RPBE on r2SCAN geometries gives interstitial tungsten diffusion in AlCV2 (P63/mmc, No. 194) (remark: not checked against measurements; a structure wasn't relaxed in its final electronic state) a barrier to migration parallel to the (001) plane of 1.03 eV, an upper bound on the barrier to 3D long-range migration, E_m of 4.38 eV, a highest saddle-point energy along the W diffusion path relative to bulk W of 5.54 eV, an energy cost of the true interstitial over the most stable form, where it replaces a host atom on its site of 0.32 eV and an interstitial migration energy E_m along a path that never takes a substitutional site of 0.89 eV.

PBEsol on r2SCAN geometries gives Ga migration by the interstitial mechanism in TiC (Fm-3m) (remark: not checked against measurements) a 3D migration barrier of 3.42 eV, a highest saddle-point energy along the Ga diffusion path relative to bulk Ga of 9.22 eV, an energy cost of the true interstitial over the most stable form, where it replaces a host atom on its site of 1.52 eV and an interstitial migration energy E_m along a path that never takes a substitutional site of 1.91 eV.

RPBE on r2SCAN geometries gives vacancy-assisted lithium migration in AlCTa2 (P63/mmc, No. 194) (on Al's site, paired with a vacancy of Al) (remark: not checked against measurements; activation energies built on it missed their lab check) a barrier to migration parallel to the (001) plane of 0.79 eV and an energy of the highest solute–vacancy exchange transition state above the lowest-energy solute–vacancy pair of 0.79 eV.

optB86b-vdW on r2SCAN geometries gives vacancy-assisted indium migration in NTa (P-62m, No. 189) (on Ta's site, paired with a vacancy of Ta) (remark: not checked against measurements; activation energies built on it missed their lab check) a barrier to migration parallel to the (001) plane of 4.41 eV, an upper bound on the barrier to 3D long-range migration, E_m of 6.00 eV and an energy of the highest solute–vacancy exchange transition state above the lowest-energy solute–vacancy pair of 0.71 eV.

r2SCAN+rVV10 gives diffusion of the interstitial O along the coincidence interface of Al-terminated θ-CuAl2(001) with two sheets of graphene (matched at 3:20 surface cells, rotated by 15°, graphene strained by 3.5% and -0.4%) (remark: the same calculation in r2SCAN missed its lab check; an idealized interface) a migration barrier E_m, [010] direction of 1.86 eV, a migration barrier E_m, [-100] direction of 1.86 eV, an excess migration barrier over bulk for the easiest direction of 0.47 eV and a migration barrier in the easiest direction minus the bulk's, plus the segregation energy of -0.04 eV.

optB86b-vdW on r2SCAN geometries predicts that Sc migration by the vacancy mechanism in Ta2C (P-3m1) (on Ta's site, paired with a vacancy of Ta) (remark: not checked against measurements; activation energies built on it missed their lab check) has a barrier to migration parallel to the (001) plane of 3.47 eV, an upper bound on the barrier to 3D long-range migration, E_m of 6.10 eV and an energy of the highest solute–vacancy exchange transition state above the lowest-energy solute–vacancy pair of 3.29 eV.

DFT-r2SCAN predicts that vacancy-assisted platinum migration in B2Ti (P6/mmm, No. 191) (on Ti's site, paired with a vacancy of Ti) (remark: not checked against measurements; activation energies built on it missed their lab check) has a barrier to migration parallel to the (001) plane of 5.26 eV, an upper bound on the barrier to 3D long-range migration, E_m of 8.94 eV and an energy of the highest solute–vacancy exchange transition state above the lowest-energy solute–vacancy pair of 2.15 eV.

DFT-r2SCAN gives vacancy-assisted gallium migration in Si3Ti5 (P63/mcm, No. 193) (on Ti's site, paired with a vacancy of Ti) (remark: not checked against measurements; an upper bound; activation energies built on it missed their lab check) an activation energy for migration in the [001] direction of 2.48 eV, an upper bound on the barrier to 3D long-range migration, E_m of 2.87 eV and an energy of the highest solute–vacancy exchange transition state above the lowest-energy solute–vacancy pair of 0.78 eV.

DFT-r2SCAN predicts that interstitial gold diffusion in Si2Ti (Cmcm, No. 63) (axes a < c < b) (remark: not checked against measurements) has an activation energy for migration in the [100] direction of 1.46 eV, a barrier to migration parallel to the (010) plane of 1.47 eV, an upper bound on the barrier to 3D long-range migration, E_m of 2.88 eV and a highest saddle-point energy along the Au diffusion path relative to bulk Au of 5.43 eV.

DFT-r2SCAN gives an adatom of palladium on the (100)-oriented surface of MnP-type PdSi terminated by silicon atoms (ideal cut) (remark: this method missed its lab check on pure metals' adatoms; its lowest form is Pd on Si's site plus Si adatom; a lower form of the defect may exist; may not be converged with the cell's size; another, rearranged cut of this plane is lower; this ideal face wouldn't be stable in equilibrium) a hopping barrier along [010] of 0.45 eV, an effective diffusion barrier along [010], formation energy plus migration barrier, stoichiometric crystal at 300 °C of 0.80 eV and a ΔE_mig (∥ [010], relative to lowest metastable state on path) of 0.25 eV.

DFT-HSE06 gives diffusion of calcium-site gallium via calcium vacancies in fluorite CaF2 (path: the lowest for long-range travel, charge -1) (remark: not checked against measurements) a migration energy of 1.64 eV.

PBEsol on r2SCAN geometries gives interstitial platinum diffusion in AlCTi2 (P63/mmc, No. 194) (remark: not checked against measurements) a barrier to migration parallel to the (001) plane of 0.43 eV, an upper bound on the barrier to 3D long-range migration, E_m of 8.97 eV and a highest saddle-point energy along the Pt diffusion path relative to bulk Pt of -0.24 eV.

RPBE on r2SCAN geometries gives Rh migration by the interstitial mechanism in Ni2Si (Pnma) (axes b < a < c) (remark: not checked against measurements) an activation energy for migration in the [010] direction of 1.48 eV, a 3D migration barrier of 1.54 eV and a highest saddle-point energy along the Rh diffusion path relative to bulk Rh of 3.76 eV.

RPBE on r2SCAN geometries gives vacancy-assisted zinc migration in Al3Ru2 (I4/mmm, No. 139) (on Ru's site, paired with a vacancy of Ru) (remark: not checked against measurements; an upper bound; activation energies built on it missed their lab check) a barrier to migration parallel to the (001) plane of 3.07 eV, an upper bound on the barrier to 3D long-range migration, E_m of 6.00 eV and an energy of the highest solute–vacancy exchange transition state above the lowest-energy solute–vacancy pair of 2.01 eV.

DFT-r2SCAN predicts that Ge migration by the vacancy mechanism in zinc-blende AlAs (F-43m) (path: the lowest for long-range travel, on Al's site, paired with a vacancy of Al, charge -2) (remark: not checked against measurements) has a migration energy of 2.10 eV, a pressure derivative of the migration barrier, dE_m/dP of 0.7 Å3, a rate of change of the diffusion barrier with equibiaxial tensile strain in the (001) plane, lowest value over orientations of -49 meV/%, a strain derivative of the migration barrier for biaxial strain in the (001) plane (tensile positive), maximum over orientations of 89 meV/%, a (∂E_m/∂ε)_min over orientations, uniaxial stress along [110], tension positive of -36 meV/% and a (∂E_m/∂ε)_max over orientations, uniaxial stress along [110], tension positive of 54 meV/%.

RPBE on r2SCAN geometries gives interstitial sodium diffusion in NbSi2 (P6222, No. 180) (remark: not checked against measurements) an activation energy for migration in the [001] direction of 0.59 eV, a 3D migration barrier of 1.39 eV and a highest saddle-point energy along the Na diffusion path relative to bulk Na of 6.70 eV.

DFT-HSE06 gives interstitial tungsten diffusion in zircon (O4SiZr) (path: the lowest for long-range travel along one line, charge +2) (remark: a change of spin could lower the barrier; not checked against measurements) a migration energy of 1.14 eV and a pressure derivative of the migration barrier, dE_m/dP of 3.6 Å3.

RPBE gives diffusion of the N vacancy along the Σ17 (410)[001] symmetric tilt grain boundary in rock-salt TiN (remark: not checked against measurements) a migration barrier E_m, [001] direction of 1.76 eV, a migration barrier E_m, [1-40] direction of 2.47 eV, an excess migration barrier over bulk for the easiest direction of -1.57 eV and a migration barrier in the easiest direction minus the bulk's, plus the segregation energy of -1.31 eV.

DD-PBE0 gives diffusion of the O vacancy along the Σ3 (112)[1-10] symmetric tilt grain boundary in rock-salt MgO (charge +2) (remark: the same calculation in r2SCAN missed its lab check; no finite-size charge correction) a migration barrier E_m, [1-10] direction of 1.51 eV, a migration barrier E_m, [11-1] direction of 1.54 eV and an excess migration barrier over bulk for the easiest direction of -0.71 eV.

RPBE predicts that diffusion of the Ni vacancy along the coincidence interface of Si-terminated NiSi2(111) with N-terminated TiN(111) (matched at 7:12 surface cells, rotated by 10.9°, TiN strained by -2.8% and -2.8%) (remark: the same calculation in r2SCAN missed its lab check; an idealized interface) has a migration barrier E_m, [-101] direction of 2.05 eV, a migration barrier E_m, [1-21] direction of 2.05 eV, an excess migration barrier over bulk for the easiest direction of 0.21 eV and a migration barrier in the easiest direction minus the bulk's, plus the segregation energy of -1.26 eV.

DFT-r2SCAN predicts that vacancy-assisted iridium migration in AlNi (Pm-3m, No. 221) (starting from Ir on Al's site and a vacancy of Al, whose lowest pair has Ir moved to Ni's site) (remark: not checked against measurements; a lower, disordered structure isn't counted; an upper bound; activation energies built on it missed their lab check) has a 3D migration barrier of 2.35 eV and an energy of the highest solute–vacancy exchange transition state above the lowest-energy solute–vacancy pair of 1.29 eV.

optB86b-vdW on r2SCAN geometries gives Mo migration by the vacancy mechanism in Hf (P63/mmc) (on Hf's site, paired with a vacancy of Hf) (remark: not checked against measurements) a barrier to migration parallel to the (001) plane of 0.61 eV, an upper bound on the barrier to 3D long-range migration, E_m of 0.68 eV, an energy of the highest solute–vacancy exchange transition state above the lowest-energy solute–vacancy pair of 0.61 eV and an impurity–vacancy binding energy (positive if attractive) of 0.12 eV.

PBEsol on r2SCAN geometries gives Cd migration by the interstitial mechanism in Ti2AlN (P63/mmc) (remark: not checked against measurements) a barrier to migration parallel to the (001) plane of 0.23 eV, an upper bound on the barrier to 3D long-range migration, E_m of 10.98 eV and a highest saddle-point energy along the Cd diffusion path relative to bulk Cd of 3.26 eV.

PBEsol on r2SCAN geometries gives Sb migration by the vacancy mechanism in NiSi2 (Fm-3m) (on Si's site, paired with a vacancy of Si) (remark: not checked against measurements; an upper bound; activation energies built on it missed their lab check) a 3D migration barrier of 1.43 eV and an energy of the highest solute–vacancy exchange transition state above the lowest-energy solute–vacancy pair of 0.97 eV.

RPBE on r2SCAN geometries predicts that interstitial molybdenum diffusion in CHf (Fm-3m, No. 225) (remark: not checked against measurements) has a 3D migration barrier of 0.78 eV and a highest saddle-point energy along the Mo diffusion path relative to bulk Mo of 10.15 eV.

RPBE predicts that diffusion of gold-site gallium via gold vacancies in face-centered cubic Au (path: the lowest for long-range travel) has a migration energy of 0.31 eV.

DFT-PBEsol predicts that interstitial titanium diffusion in cubic O3Y2 (Ia-3, No. 206) (path: the lowest for long-range travel, charge +4) (remark: depends on the cell's size; not checked against measurements) has a migration energy of 1.86 eV, a pressure derivative of the migration barrier, dE_m/dP of -0.6 Å3, a rate of change of the diffusion barrier with equibiaxial tensile strain in the (001) plane, lowest value over orientations of -176 meV/%, a strain derivative of the migration barrier for biaxial strain in the (001) plane (tensile positive), maximum over orientations of 126 meV/%, a (∂E_m/∂ε)_min over orientations, uniaxial stress along [110], tension positive of -159 meV/% and a (∂E_m/∂ε)_max over orientations, uniaxial stress along [110], tension positive of 140 meV/%.

RPBE on r2SCAN geometries predicts that In migration by the interstitial mechanism in NbN (P-6m2) (remark: not checked against measurements) has a 3D migration barrier of 2.83 eV and a highest saddle-point energy along the In diffusion path relative to bulk In of 16.33 eV.

RPBE on r2SCAN geometries gives interstitial silver diffusion in Mo3Si (Pm-3n, No. 223) (remark: not checked against measurements) a 3D migration barrier of 1.16 eV, a highest saddle-point energy along the Ag diffusion path relative to bulk Ag of 8.81 eV, an energy cost of the true interstitial over the most stable form, where it replaces a host atom on its site of 0.06 eV and an interstitial migration energy E_m along a path that never takes a substitutional site of 1.26 eV.

DFT-r2SCAN predicts that diffusion of the Si vacancy along the coincidence interface of Si-terminated NiSi2(111) with Ta-terminated WC-type TaN(0001) (matched at 7:12 surface cells, rotated by 10.9°, TaN strained by -1% and -1%) (remark: this method missed its lab check; an idealized interface) has a migration barrier E_m, [-101] direction of 1.33 eV, a migration barrier E_m, [1-21] direction of 1.33 eV, an excess migration barrier over bulk for the easiest direction of -0.05 eV and a migration barrier in the easiest direction minus the bulk's, plus the segregation energy of 0.13 eV.

PBEsol on r2SCAN geometries predicts that vacancy-assisted silver migration in B2Ta (P6/mmm, No. 191) (on Ta's site, paired with a vacancy of Ta) (remark: not checked against measurements; an upper bound; activation energies built on it missed their lab check) has a barrier to migration parallel to the (001) plane of 5.88 eV, an upper bound on the barrier to 3D long-range migration, E_m of 8.28 eV and an energy of the highest solute–vacancy exchange transition state above the lowest-energy solute–vacancy pair of 0.32 eV.

optB86b-vdW on r2SCAN geometries predicts that vacancy-assisted magnesium migration in Os (P63/mmc, No. 194) (on Os's site, paired with a vacancy of Os) (remark: not checked against measurements) has a barrier to migration parallel to the (001) plane of 3.09 eV, an upper bound on the barrier to 3D long-range migration, E_m of 3.18 eV, an energy of the highest solute–vacancy exchange transition state above the lowest-energy solute–vacancy pair of 1.02 eV and an impurity–vacancy binding energy (positive if attractive) of 0.37 eV.